* amorphous InGaZnO₄ with 6.9 OH/nm², band of the Si-H stretch of SiH2 bonded to N and O (the lower in wavenumber of 2 such; one mode per cell) at the reacting site before the step O-SiH2(NEt2)* + H2O → O-SiH2(OH)* + HNEt2 (earlier: SiH2(NEt2)2 binds at O-H and loses NEt2 as HNEt2), 1.2 nm² per periodic cell: r2SCAN+rVV10 (remark: not checked against measurements; one small patch, and a learned potential made the glass) surface-normal component of the infrared intensity per cell 46 km/mol